DFT results

PbCdKCs (space group No. 40), arsenic atom occupying a lead lattice site, site fraction 1/8
functional: HSE06
calculated width of the largest electronic gap close to EF: 0.345 eV
calculated HOMO-LUMO gap: 0.000 eV

ordered BeSe0.5Te0.5 (space group No. 122)
functional: HSE03
calculated lowest direct bandgap: 2.756 eV
hole effective mass (harmonic mean over directions): 0.416 m_0

rock-salt AgCl (001) (space group No. 225), 10.9-Å-thick slab
functional: PBE0@PBE
calculated lowest direct bandgap: 4.563 eV
expt.: bulk AgCl (Fm-3m): smallest direct gap = 5.15 eV

Pt2Co (100) (space group No. 139), 4.0-Å-thick slab
functional: r2SCAN
avg. NN distance rNN: 2.524 Å
slab thickness between the outermost nuclei: 2.625 Å
minimum interatomic distance: 2.285 Å